[r²SCAN with HSE06 band edges] HfZrO4 (Cmmm), Pt on Zr's site, in the growth that favours it most, with chemical potentials relative to the elements of 0 eV for Pt and -9.04 eV for Zr (remark: the host itself is unstable; the chemical potentials are unsure; not checked against measurements): formation energy with Fermi level at valence band top (charge +2) = -1.01 eV, formation energy with Fermi level at valence band top (charge +1) = -0.42 eV, formation energy with Fermi level at valence band top (charge 0) = 0.64 eV, formation energy with Fermi level at valence band top (charge -1) = 3.94 eV, formation energy with Fermi level at valence band top (charge -2) = 7.44 eV, formation energy with Fermi level at valence band top (charge -3) = 11.91 eV
[HSE06] Al4Sb3As (P-43m, no. 215), manganese substituting for aluminum (Mn(Al)), chemically ordered alloy, elemental reservoirs (Δμi = 0 for all species) (remark: not converged with the cell's size; a hybrid suits this metal reservoir poorly; not checked against measurements): formation energy with Fermi level at valence band top (charge 0) = 0.65 eV
[r²SCAN with HSE06 band edges] zinc-blende GaP (F-43m), K on Ga's site, in the growth that favours it most, with chemical potentials relative to the elements of -0.75 eV for K and -0.6 eV for Ga (remark: not converged with the cell's size; not checked against measurements): formation energy with Fermi level at valence band top (charge 0) = 4.36 eV, formation energy with Fermi level at valence band top (charge -1) = 5.16 eV, formation energy with Fermi level at valence band top (charge -2) = 6.46 eV, formation energy with Fermi level in mid gap = 4.03 eV
[r²SCAN+rVV10 with HSE06 band edges + a hydrogenic model with r²SCAN's band mass] Al2SbAs (P-4m2, no. 115), sulfur substituting for arsenic (S(As)), ordered phase of the alloy, optimal growth conditions for incorporation, chemical potentials of -2.1 eV (S) and -1.22 eV (As) relative to their elemental references (remark: not checked against measurements): formation energy with Fermi level at valence band top (charge 0) = 1.17 eV